r²SCAN+rVV10 gives cubic SrO (100) with an orthorhombic ScAlN$_{2}$ (010) [wurtzite (10-10)] overlayer an ideal work of separation of 1.15 J m-2, a minimum interfacial distance of 2.20 angstrom and an interfacial dipole of 1.72 eV.